Computed values

HSE06 gives the (11-21) face of CdI2-type TiCl2 [P-3m1] (terminated by Cl over Ti, from the bulk band edges) a CBM depth below vacuum of 2.43 eV. HSE06 gives the (110) face of MgGa2SiAs4 [I-42m] (terminated by MgSiAs2 over As, from the bulk band edges) a CBM depth below vacuum of 3.79 eV.